DFT results

crystal & space group & functional & VBM-referenced center of mass of the occupied Se 4p partial DOS [eV] & sulfur 3p occupation number per atom & VBM-referenced center of mass of the occupied S 3p partial DOS [eV] \\
\hline
RbKSiSeS2 & C2/m & r2SCAN+rVV10 & -1.13 & 4.9 & -2.20 \\